DFT results

Compound  Symmetry  Case  Theory  Remark  Result
amorphous indium gallium zinc oxide with an atomic ratio of In:Ga:Zn = 1:3:2  -  O atom (bonded to 2 Ga and 2 Zn; 3.65 Å from the defect) at an O vacancy (charge +2; the missing O was bonded to 2 Ga and 1 Zn; nearest metals Ga at 1.9 Å, Zn at 2.6 Å, Ga at 2.6 Å, Ga at 3.3 Å and Zn at 3.4 Å)  r2SCAN  such values missed their lab check; a learned potential made the glass  nuclear quadrupole coupling constant C_Q of ¹⁷O 2.59 MHz; EFG asymmetry parameter η 0.47
(0001) β-Si3N4 bearing 6.0 Si-H bonds and 6.0 NH groups per nm²  -  etch step (*N)2(*NH)SiH + HF(g) + NH3(g) → (*N)2SiHF···*NH2 + NH3(g) (HF adding across the Si-N back bond (to *NH), with NH3 as the proton's relay), cell area 1.50 nm²  HSE06-D3(BJ)//r2SCAN+rVV10 with a ωB97M-V cluster correction  not checked against measurements  E_coads (both molecules before reaction, negative when bound) -1.04 eV; energy of the separated products relative to the separated reactants 0.05 eV; ΔE_rxn from isolated reactants to adsorbed products (before desorption) -0.16 eV; E_des of the gaseous product 0.21 eV
gas-phase ligand exchange Ru(C2H5)Cp(CO)2 + SiH2I2 → RuCpI(CO)2 + SiH2ICH2CH3  -  -  PW6B95-D3(BJ)//ωB97X-D3(BJ)  not checked against measurements  H(products) − H(reactants) at 298 K -73.8 kJ mol⁻¹
an O vacancy with added H near the interface of amorphous Al2O3 on β-Ga2O3(-201)  -  0.7 Å into the amorphous Al2O3 from interface 2  HISS  one site in one model; the passivant doesn't stay bonded at the defect; its depth differs with its charge; the same calculation in HSE06 missed its lab check  E(+3/+1) − E_V(β-Ga2O3) 4.14 eV
monoclinic O2Zr  P21/c, monoclinic  C–C defect pair (C_{O}–C_{O}), charge +1, spin 1/2, on the O site with 3 Zr at a mean 2.09 Å and the O site with 3 Zr at a mean 2.09 Å, about C1 symmetry, nucleus: Zr with 5 O at 2.09 to 2.20 Å and 2 C at 2.24 to 2.33 Å, 2.33 Å from the atom with the most spin  HSE06  not checked against measurements  quadrupolar coupling constant of ⁹¹Zr 32.6 MHz; EFG asymmetry parameter η 0.41
reconstructed bare monoclinic HfO2(001) with 2.8 nm⁻² of O sites then each taken by 2 Cl  -  recoil ejection of HfCl from the surface, collective outward-normal kick to HfCl, 3 Hf-O and 1 Hf-Cl surface bonds, Hf 2.27 Å below the highest atom, 1.06 nm² cell, 0 K  r2SCAN  -  mean Bader charge on the bonded O neighbors before the kick -1.26 e
Ga2O3 with an amorphous structure  -  O atom (bonded to 3 Ga; 3.33 Å from the defect) at an O vacancy (charge +2; the missing O was bonded to 3 Ga; nearest metals Ga at 1.6 Å, Ga at 2.1 Å, Ga at 2.2 Å, Ga at 3.1 Å and Ga at 3.3 Å)  r2SCAN  not checked against measurements; a learned potential made the glass; includes a lasting rearrangement of the glass; without the cell's charged background, about 0.2 eV higher per unit of positive charge; with the core hole its sign may differ  initial-state O 1s core-level shift (CLS) from the mean O binding energy in the defect-free film -0.08 eV; change in the atom's initial-state O 1s binding energy on introducing the defect -0.20 eV
HCHO adsorbed on Rh(111) precovered with 2.5 Me-amd per nm²  -  1.57 nm² cell, Me-amd: N,N'-dimethylacetamidinate  r2SCAN+rVV10//rev-vdW-DF2  the same calculation in rev-vdW-DF2 missed its lab check on clean surfaces; the slab's lower magnetic state isn't used; the clean surface's cell may differ in width  weakening of adsorption relative to the clean surface (positive if weaker) -0.08 eV